DFT results

formula; case; theory; remark; result
pristine (100) surface of TiN; "reaction Hf(MeCp)2Me2 → C14H19Hf* + H* (by C-H scission, with the H going to the surface's N; Hf(MeCp)2Me2 = dimethylbis(methylcyclopentadienyl)hafnium), 1.78 nm² surface unit cell"; r2SCAN+rVV10; -; d(H–N) of the new bond in the product 1.04 Å
bare cubic-phase TaN(100) with a distortion; "reaction Hacac → acac* + H* (by O-H scission, with the H going to the surface's N; Hacac = acetylacetone (enol)), 1.54 nm² surface unit cell"; r2SCAN+rVV10; "a structure isn't fully relaxed; its electronic state is in doubt; the ideal slab's distortion is peculiar to this cell"; d(H–N) of the new bond in the product 1.03 Å
amorphous Si3N4 surface with 4.3 NH2 nm⁻² and 4.3 NH nm⁻²; "reaction C4H11O3Si* + H2O → Si(nBu)(OH)3 + OH* at a full inhibitor layer of butyltrihydroxysilane (bound by Si(nBu)(OH)3 + NH2* → SiC4H11O3* + NH3; 3.4 per nm²), 1.16 nm² surface unit cell"; r2SCAN+rVV10; "its edge-sharing tetrahedra may be unusually reactive; one patch of a glass that a learned potential made; the slab has a lower form"; "d(H–N) of the new bond in the product 1.02 Å; d(O–Si) of the new bond in the product 1.63 Å"